Simulation summary

Br adatom on a freestanding 2H-MoS$_{2}$ monolayer
functional: rev-vdW-DF2
remark: such values missed their lab check
(+/0) charge transition level above the VBM: 0.10 eV
(+/0) charge transition level below the CBM: 1.62 eV
ε(+1/0) − E$_{vac}$: -6.06 eV
(0/−) charge transition level above the VBM: 1.13 eV
(0/−) charge transition level below the CBM: 0.60 eV
ε(0/-1) − E$_{vac}$: -5.03 eV

lead zirconate titanate 50/50 [R3m], interstitial tungsten atom (W$_{\mathrm{i}}$)
functional: DFT-HSE06
remark: a lower state may be missing; spin-orbit coupling matters here, and is left out; less sure for a partly filled d or f shell; a charge may not be stable; the host's gap is unsure; this method missed its lab check
(4+/3+) charge transition level above the VBM: 2.42 eV
(4+/3+) charge transition level below the CBM: 1.51 eV
(3+/2+) charge transition level above the VBM: 2.58 eV
(3+/2+) charge transition level below the CBM: 1.35 eV
(2+/+) charge transition level above the VBM: 2.76 eV
(2+/+) charge transition level below the CBM: 1.17 eV

excess Mo atom in non-crystalline Nb$_{2}$O$_{5}$, averaged over cells with only the lowest-energy site of each counted
functional: DFT-r2SCAN
remark: not checked against measurements; a learned potential made the glass
(6+/5+) charge transition level above the VBM: 1.88 eV
(5+/+) charge transition level above the VBM: 2.61 eV
(+/0) charge transition level above the VBM: 2.91 eV

quartz (silicon(IV) oxide) [P3$_{2}$21], iron at the silicon position (FeSi)
functional: DFT-HSE06
remark: less sure for a partly filled d or f shell; the host's gap may be too narrow; this method missed its lab check
(+/0) charge transition level above the VBM: 0.49 eV
(+/0) charge transition level below the CBM: 7.33 eV
(0/−) charge transition level above the VBM: 2.29 eV
(0/−) charge transition level below the CBM: 5.52 eV
(−/2−) charge transition level above the VBM: 7.02 eV
(−/2−) charge transition level below the CBM: 0.80 eV

HfZrO4 [P21], F on O's site, an ordered alloy, on the 2a site with 2 Zr + 1 Hf + 1 O neighbours at a mean 2.21 Å
functional: DD-RSH-CAM
remark: a charge may not be stable; this method missed its lab check
(+/0) charge transition level above the VBM: 5.93 eV
(+/0) charge transition level below the CBM: 0.81 eV

sinoite (disilicon dinitride oxide), interstitial zinc atom (Zn$_{\mathrm{i}}$)
functional: r2SCAN with HSE06 band edges
remark: a lower state may be missing; the host's gap may be too narrow; the carriers probably lie mostly on the host's atoms
(+/0) charge transition level above the VBM: 3.49 eV
(+/0) charge transition level below the CBM: 3.13 eV
(0/2−) charge transition level above the VBM: 5.79 eV
(0/2−) charge transition level below the CBM: 0.83 eV

monoclinic HfO2 [P21/c], Mo on Hf's site, net spin 2 μB at charge -2 and 1 μB at charge -3
functional: HISS
remark: one charge is never the lowest (negative U); one charge would lose its carrier to a band; this method missed its lab check
(2−/3−) charge transition level above the VBM: 6.63 eV
(2−/3−) charge transition level below the CBM: -0.05 eV

N_Se in free-standing monolayer InSe
functional: r2SCAN+rVV10 + SOC
remark: such values missed their lab check
(+/0) charge transition level above the VBM: -0.26 eV
(+/0) charge transition level below the CBM: 2.31 eV
ε(+1/0) − E$_{vac}$: -6.50 eV
(0/−) charge transition level above the VBM: 1.15 eV
(0/−) charge transition level below the CBM: 0.90 eV
ε(0/-1) − E$_{vac}$: -5.09 eV

ScAl$_{7}$N$_{8}$ (scandium aluminum nitride) [Cm], interstitial tungsten atom (W$_{\mathrm{i}}$), ordered phase of the alloy
functional: r2SCAN with HSE06 band edges
remark: a lower state may be missing; spin-orbit coupling matters here, and is left out; less sure for a partly filled d or f shell; an unsure finite-size correction; the host's gap may be too narrow
(3+/2+) charge transition level above the VBM: 2.20 eV
(3+/2+) charge transition level below the CBM: 3.14 eV

boron nitride [F-43m], nitrogen vacancy (VN), lowest-energy configuration for each charge state
functional: DFT-r2SCAN
remark: not checked against measurements
(0/−) charge transition level above the VBM: 4.14 eV
pressure coefficient of the (0/-1) transition level relative to the valence band maximum: 2 meV/GPa
pressure derivative of the (0/-1) level depth below the conduction-band minimum: 2 meV/GPa

zinc-blende GaP [F-43m], interstitial Cr
functional: DFT-HSE06
remark: a lower state may be missing; less sure for a partly filled d or f shell; this method missed its lab check
(+/0) charge transition level above the VBM: 2.20 eV
(+/0) charge transition level below the CBM: 0.06 eV

excess Ru atom in non-crystalline Si$_{4}$O$_{5}$N$_{2}$, averaged over cells with only the lowest-energy site of each counted
functional: HSE06 on r2SCAN geometries
remark: not checked against measurements; a learned potential made the glass
(2+/+) charge transition level above the VBM: 0.97 eV
(+/0) charge transition level above the VBM: 2.47 eV
(0/−) charge transition level above the VBM: 3.56 eV

β-Si3N4 [P63/m], vacancy of N, in its lowest form at each charge
functional: DFT-r2SCAN
remark: not checked against measurements
(+/0) charge transition level above the VBM: 2.22 eV
pressure coefficient of the (+1/0) transition level relative to the valence band maximum: 4 meV/GPa
pressure derivative of the (+1/0) level depth below the conduction-band minimum: 11 meV/GPa

tungstenite (tungsten(IV) sulfide) [P6$_{3}$/mmc], interstitial phosphorus atom (P$_{\mathrm{i}}$)
functional: DD-RSH-CAM
remark: a lower state may be missing; this method missed its lab check
(0/−) charge transition level above the VBM: 0.20 eV
(0/−) charge transition level below the CBM: 1.42 eV

diamond cubic elemental silicon [Fd-3m], interstitial yttrium atom (Y$_{\mathrm{i}}$), spin-polarized, total moment 2 μB at charge state +1 and 3 μB at charge state 0
functional: DD-r2SCAN
remark: the spin is unsure
(+/0) charge transition level above the VBM: 0.89 eV
(+/0) charge transition level below the CBM: 0.26 eV

free-standing 2H-MoSe$_{2}$ monolayer with Zn at the Mo site
functional: DFT-HSE06
remark: such values missed their lab check
(−/2−) charge transition level above the VBM: 2.05 eV
(−/2−) charge transition level below the CBM: -0.07 eV
ε(-1/-2) − E$_{vac}$: -3.68 eV